Calculated properties

Within HSE06, neutral Al on the Cd site (Al_Cd) in aluminate sodalite Cd4Al6O12Te (46-atom simulation cell, with respect to the elemental phases) (remark: doubtful: it includes the strain energy of another functional's geometry) is found to have a formation energy of -0.79 eV.

Within PET-MAD-S 1.6+D3(BJ) (machine-learned potential), a Bi substitutional on Sb (Bi_Sb) in Ga4GeSb2Te in I-42m, #121 (1 of 10 replaced) is found to have a substitutional energy of 0.51 eV.

The (001) surface of Ti2Rh in I4/mmm (9.7 Å film) was studied in r2SCAN, where its average nearest-neighbor distance ⟨dNN⟩ equals 2.626 Å, its vertical distance between the film's topmost and bottommost nuclei equals 7.905 Å and its smallest interatomic separation equals 2.573 Å.

Within HSE06, a (110)-oriented Hf4MnRh3 surface in P4/mmm, #123 (11.4-Å-thick slab) is found to have an average DOS within approximately ±0.2 eV of the Fermi level of 0.355 states/eV per atom.

Within HSEsol, a (10-11)-oriented Ru2Pt3 surface in R-3m, #166 (9.4-Å-thick slab) is found to have a theoretical bandgap energy of 0.00 eV.

Mn4Pt2CuAg in C222, #21 was studied in SevenNet-l3i5 (machine-learned potential) (remark: not the ground state), where its frequency of the highest optical mode at Γ in the computed cell equals 260.9 1/cm and its energy of mixing ΔE_mix (reference states: Mn2PtCu and Mn2PtAg, both in space group I-4m2) equals -14.74 meV atom⁻¹.

A W substitutional on Hg (W_Hg) in zinc-blende HgSe in F-43m, #216 (1 of 16 replaced) was studied in HSE06 (remark: doubtful: the moment doesn't fit the electron count, so bands are partly filled on this k-mesh), where its theoretical energy gap between occupied and unoccupied states equals 0.000 eV, its net magnetic moment of the simulation cell (spin only) equals 1.75 μ_B and its largest on-site spin moment equals 1.292 μ_B.

Within DD-r2SCANH, a Pb substitutional on Zr (Pb_Zr) in K2NiF4-type Ba2ZrO4 (1 of 5 replaced) is found to have a theoretical width of the largest electronic gap close to EF of 5.529 eV and a theoretical energy gap between occupied and unoccupied states of 5.529 eV.

a (101)-oriented Zr4CoPt surface in P4/mcc, #124 (6.2-Å-thick slab) was studied in HSE06 (remark: doubtful: it includes the strain energy of another functional's geometry), where its surface energy σ equals 1.82 J/m2.

Within HSE06, a (100) slab of TiMo2Al2 (≈10-Å-thick layer with the outermost Al substituted by Co, indices in the ordered crystal's lattice basis) is found to have an average DOS within approximately ±0.2 eV of the Fermi level of 0.430 states/eV per atom, a near-EF spin polarization of 18.38 % and a largest on-site spin moment of 2.058 μ_B.

Within r2SCAN, a (0001)-oriented YPt2Pd3 surface in R-3m, #166 (21.1-Å-thick slab) is found to have a surface energy σ of 1.54 J/m2.

A Cd substitutional on Pd (Cd_Pd) in B2 PdAl (1 of 16 replaced) was studied in r2SCAN (remark: doubtful), where its substitutional energy equals 2.36 eV.

CaGd2O4 in Fd-3m, #227 was studied in HSE06, where its theoretical width of the largest electronic gap close to EF equals 5.159 eV, its theoretical energy gap between occupied and unoccupied states equals 5.159 eV and its largest on-site spin moment equals 6.931 μ_B.

Within evGW0@r2SCAN, a Pb substitutional on Ga (Pb_Ga) (site 2 of 2) in BaGa4O7 in Pmn21, #31 (1 of 16 replaced) (remark: doubtful) is found to have a theoretical width of the largest electronic gap close to EF of 2.456 eV.

A (101) slab of Zr2TiZn3 (t_film ≈ 12 Å, surface ∥ parent {310}_cubic) was studied in HSE06, where its theoretical bandgap energy equals 0.00 eV.

Within PBEsol, a (101)-oriented K2MnCl4Br2 surface in I4/mmm, #139 (17.0-Å-thick slab) is found to have a largest on-site spin moment of 2.824 μ_B.